Simulation summary

Calculations on Sn2O3 (ditin trioxide) (space group #12) with DD-RSH-CAM yield a calculated widest gap near the Fermi level of 1.996 eV and a calculated gap between filled and empty levels of 1.996 eV.
Calculations on a neutral O interstitial in Mo2STe3 (space group P3m1) (36-atom cell) with HSE06 yield a calculated gap between filled and empty levels of 0.000 eV.
Calculations on the (311) surface of NbIr3 (space group Pm-3m) (7.0 Å film) with PBEsol yield a surface energy of 3.61 J/m².
Measurements on NaNdSe2 (R-3m) find a = 4.25, c = 20.82 Å (NaFeO2 type). With PBEsol, we obtain for NaNdSe2 (space group #166) a lattice constant a of 4.224 Å, a lattice constant c of 20.42 Å, a density of 5.134 g/cm³, a mean distance to the nearest neighbour of 2.943 Å and a shortest distance between two atoms of 2.911 Å.
Calculations on Ti2MoNi(110) surface (space group #123) (6.6 Å thick film) with r2SCAN yield a mean distance to the nearest neighbour of 2.571 Å, a distance between the film's outermost nuclei of 4.460 Å and a shortest distance between two atoms of 2.475 Å.
Calculations on Te incorporated on the S sublattice (Te_S) in CdI2-type silicon(IV) sulfide (1 of 48 replaced) with optB88-vdW (remark: doubtful: it includes the strain energy of another functional's geometry) yield a substitution energy of 1.72 eV.
With HSEsol, we obtain for YRhAl4Ge2(11-20) surface (space group #166) (8.2 Å thick film) (remark: doubtful: it includes the strain energy of another functional's geometry) a surface energy of 1.42 J/m².
Calculations on a 2D form of ScSbSe3 (space group #160) (1 layer thick) with LDA (remark: doubtful) yield an electron affinity of 5.18 eV.
With PET-MAD-S 1.6 (machine-learned potential), we obtain for Fr9Bi2Sb (space group #71) (remark: doubtful: it relaxed to a cell whose proportions differ from the given one's by over 8%) an elastic Debye temperature of 78.23 K.
With r2SCAN+rVV10, we obtain for In incorporated on the Li sublattice (In_Li) in LiLa2FeO6 (space group #148) (1 of 4 replaced) (remark: not the ground state) a substitution energy of 1.19 eV.
With MS-B86bl, we obtain for Ag incorporated on the Ni sublattice (Ag_Ni) in ZrIr2Ni (space group #123) (1 of 8 replaced) a density of states within about 0.4 eV of the Fermi level of 0.757 states/eV per atom.
With GAM, we obtain for Fe5Pt4Ni7 (space group #47) a density of states within about 0.4 eV of the Fermi level of 0.799 states/eV per atom, a spin polarisation near the Fermi level of -62.48 % and a largest spin moment on one atom of 3.184 μB.